DFT results

* Ba-Pt-Sn compound BaPtSn₃ [Cmmm, No. 65]: r2SCAN+rVV10 net magnetization 0.00 μB per atom
* Y3Pd5 [P-62m]: r2SCAN+rVV10 net magnetization 0.00 μB per atom
* ErAgS₂ (erbium silver sulfide) [I4₁md, No. 109]: r2SCAN+rVV10 (remark: 4f moments left out) net magnetization 0.00 μB per atom
* Ac₆IrO₁₂ (actinium iridium oxide) [R-3, No. 148]: DFT (r2SCAN) net magnetization 0.00 μB per atom
* Sr-In compound SrIn₂ [P6₃/mmc, No. 194]: r2SCAN+rVV10 net magnetization 0.00 μB per atom
* Tl₃SbO₄ [P6₃, No. 173]: r2SCAN+rVV10 net magnetization 0.00 μB per atom
* Mg-Cd compound Mg₃Cd [Pm-3m, No. 221]: r2SCAN+rVV10 net magnetization 0.00 μB per atom
* Zn₂GaPN₄ [I-4, No. 82]: DFT (r2SCAN) net magnetization 0.00 μB per atom
* Mo2Ga2C [P-3m1]: DFT (r2SCAN) net magnetization 0.00 μB per atom
* Cd₃Se₂S [Cc, No. 9]: hybrid DFT (HSE06) net magnetization 0.00 μB per atom
* HfSnTe4 [Cmc21]: rev-vdW-DF2 net magnetization 0.00 μB per atom
* Bi4As3Se [Pm]: r2SCAN+rVV10 net magnetization 0.00 μB per atom
* Ni4Cu3 [I4/mmm]: DFT (r2SCAN) (remark: the magnetic order is undecided) net magnetization 0.00 μB per atom
* Bi₃In₅O₁₂ (bismuth indium oxide) [Ia-3d, No. 230]: DFT (r2SCAN) net magnetization 0.00 μB per atom
* Ca₂CuO₂Cl₂ (calcium copper oxychloride) [I4/mmm, No. 139]: DFT (r2SCAN) net magnetization 0.00 μB per atom
* Sr₂Ca₂P₃ (strontium calcium phosphide) [C2/m, No. 12]: r2SCAN+rVV10 net magnetization 0.00 μB per atom